Calculated properties

compound & space group & system & theory & remark & result \\
\hline
monoclinic HfO$_2$ & - & Au at the Hf position (Au$_\text{Hf}$), charge state +1 & r²SCAN & such values missed their lab check & O 1s binding energy shift relative to defect-free bulk in the initial-state approximation (single atom 2.8 Å from the defect centre) -0.52 eV; O 1s binding energy shift relative to defect-free bulk in the initial-state approximation (single atom 3.4 Å from the defect centre) 0.24 eV; O 1s binding energy shift relative to defect-free bulk in the initial-state approximation (single atom 3.6 Å from the defect centre) 0.23 eV; O 1s binding energy shift relative to defect-free bulk in the initial-state approximation (single atom 4.3 Å from the defect centre) 0.39 eV \\
alpha-quartz SiO2 & P3221 & As on Si's site next to Hf on Si's site, charge +1 & r²SCAN & such values missed their lab check & O 1s binding energy shift relative to defect-free bulk in the initial-state approximation (single atom 0.7 Å from the defect centre) 2.13 eV; O 1s binding energy shift relative to defect-free bulk in the initial-state approximation (single atom 2.3 Å from the defect centre) 2.49 eV; O 1s binding energy shift relative to defect-free bulk in the initial-state approximation (single atom 2.5 Å from the defect centre) 0.56 eV; O 1s binding energy shift relative to defect-free bulk in the initial-state approximation (single atom 2.8 Å from the defect centre) 2.44 eV; oxygen 1s initial-state core-level shift (CLS) in binding energy with respect to the pristine crystal, for the one atom with the lower value among 2 inequivalent types 2.9 Å from the center of the defect 0.50 eV; initial-state ΔE$_B$(O 1s) w.r.t. perfect crystal (one atom at r = 2.9 Å from defect center, higher-valued of 2 site types at this r) 2.47 eV \\
HfZrO4 & Pc & vacancy of Zr next to interstitial H, polar orthorhombic phase, Hf and Zr in alternate (001) planes, charge -1 & r²SCAN & such values missed their lab check & oxygen 1s initial-state core-level shift (CLS) in binding energy with respect to the pristine crystal, for the one atom with the lower value among 2 inequivalent types 3.0 Å from the center of the defect -0.84 eV; initial-state ΔE$_B$(O 1s) w.r.t. perfect crystal (one atom at r = 3.0 Å from defect center, higher-valued of 2 site types at this r) -0.77 eV; oxygen 1s initial-state core-level shift (CLS) in binding energy with respect to the pristine crystal, for the one atom with the lower value among 2 inequivalent types 3.7 Å from the center of the defect -0.25 eV; initial-state ΔE$_B$(O 1s) w.r.t. perfect crystal (one atom at r = 3.7 Å from defect center, higher-valued of 2 site types at this r) -0.18 eV \\
monoclinic O$_2$Zr & P2$_1$/c, #14 & Ge at the Zr position complexed with the O self-interstitial (Ge$_\text{Zr}$–O$_\text{i}$), charge state 0, at the O site coordinated by 4 Zr at 2.15–2.27 Å & r²SCAN & such values missed their lab check & O 1s binding energy shift relative to defect-free bulk in the initial-state approximation (single atom 2.8 Å from the defect centre) 0.43 eV; O 1s binding energy shift relative to defect-free bulk in the initial-state approximation (single atom 3.6 Å from the defect centre) 0.08 eV; O 1s binding energy shift relative to defect-free bulk in the initial-state approximation (single atom 3.7 Å from the defect centre) -0.07 eV \\
monoclinic GaInO$_4$Zn & P2/m, #10 & Si at the Ga position complexed with Si at the Ga position (Si$_\text{Ga}$–Si$_\text{Ga}$), Ga/Zn row ordering, q = +2 & r²SCAN & such values missed their lab check & initial-state chemical shift of the O 1s binding energy with respect to the defect-free host, averaged over 2 atoms located 1.4 Å from the center of the defect 0.69 eV; initial-state chemical shift of the O 1s binding energy with respect to the defect-free host, averaged over 4 atoms located 2.4 Å from the center of the defect 1.06 eV; initial-state chemical shift of the O 1s binding energy with respect to the defect-free host, averaged over 2 atoms located 3.4 Å from the center of the defect 0.97 eV \\
β-Ga$_2$O$_3$ & - & N at an interstitial site (N$_\text{i}$), charge state +3 & r²SCAN & such values missed their lab check; metastable, as the same atoms form a lower defect & initial-state O 1s core-level binding energy shift relative to the pristine crystal, averaged over 2 atoms at 1.4 Å from the defect center (lower value of 2 inequivalent site types at that distance) 3.17 eV; initial-state ΔE$_B$(O 1s) w.r.t. perfect crystal (one atom at r = 1.4 Å from defect center, higher-valued of 2 site types at this r) 3.64 eV; O 1s binding energy shift relative to defect-free bulk in the initial-state approximation (single atom 2.6 Å from the defect centre) 1.06 eV; initial-state chemical shift of the O 1s binding energy with respect to the defect-free host, averaged over 2 atoms located 2.7 Å from the center of the defect 1.06 eV; O 1s binding energy shift relative to defect-free bulk in the initial-state approximation (single atom 3.0 Å from the defect centre) 1.18 eV; initial-state chemical shift of the O 1s binding energy with respect to the defect-free host, averaged over 2 atoms located 3.4 Å from the center of the defect 0.90 eV \\
corundum (Al$_2$O$_3$) & - & N at the O position (N$_\text{O}$), charge state +3 & r²SCAN & such values missed their lab check & O 1s binding energy shift relative to defect-free bulk in the initial-state approximation (single atom 1.8 Å from the defect centre) 4.20 eV; O 1s binding energy shift relative to defect-free bulk in the initial-state approximation (single atom 2.0 Å from the defect centre) 4.23 eV; oxygen 1s initial-state core-level shift (CLS) in binding energy with respect to the pristine crystal, for the one atom with the lower value among 2 inequivalent types 2.6 Å from the center of the defect 1.44 eV; initial-state ΔE$_B$(O 1s) w.r.t. perfect crystal (one atom at r = 2.6 Å from defect center, higher-valued of 2 site types at this r) 1.50 eV; oxygen 1s initial-state core-level shift (CLS) in binding energy with respect to the pristine crystal, for the one atom with the lower value among 2 inequivalent types 2.7 Å from the center of the defect 0.91 eV; initial-state ΔE$_B$(O 1s) w.r.t. perfect crystal (one atom at r = 2.7 Å from defect center, higher-valued of 2 site types at this r) 1.04 eV \\